When Mg6CrN5 (P63/mcm, #193) is calculated with r²SCAN (remark: has imaginary modes), the frequency of the most unstable phonon mode is -87 1/cm, the highest phonon frequency ω_max is 936 1/cm and the highest longitudinal-optic mode frequency at the Brillouin zone centre is 936 1/cm.
When 2-MnP4 (temperature: 300 K) is calculated with r²SCAN, the 50% thermal conductivity accumulation frequency is 149 1/cm and the 90% thermal conductivity accumulation frequency is 276 1/cm.